cubic Cr3Co (Pm-3n, cubic), -0.8% uniaxial deformation along [001] by MEAM (force field) -> volume per atom 12.2 A^3/atom